DFT results

At the r²SCAN level, orthorhombic Hf1 N2 O1 Th1 (#62) shows a formation energy of -2.5 eV/atom.
According to r²SCAN, monoclinic Ac4 Cu3 O12 Rh1 (#12) has a density of 9.33 g/cm³, a cohesive energy of 5.56 eV/atom and a states at Fermi level of 0.207 per eV per atom.